DFT (PBEsol) gives KScPo2 [P63/mmc] a lowest optical phonon frequency at Γ (imaginary shown as negative) of 24.11 1/cm.
PET-OMAD-S (machine-learned potential) gives MoAs [P4/nmm] a lowest optical phonon frequency at Γ (imaginary shown as negative) of 125.7 1/cm.
HSE12s gives rhombohedral antimony (under biaxial strain of +3% in the (10-10) plane, other dimensions fixed) a lowest optical phonon frequency at Γ (imaginary shown as negative) of 126.5 1/cm.
r2SCAN meta-GGA predicts that V2O [P-3m1] (on the lattice of Ti2O) has a lowest optical phonon frequency at Γ (imaginary shown as negative) of -136.0 1/cm.